DFT results

Formula, Space group, System, Functional, Result
In₃NPSb, P3m1, -, GGA-PBEsol, calculated E_g 0.0 eV
Ca₂N₂F, C2/c, keeping the Ba₂N₂F lattice, DFT-LDA, electronic density of states near the Fermi level (within about 0.2 eV) 0.460 states/eV per atom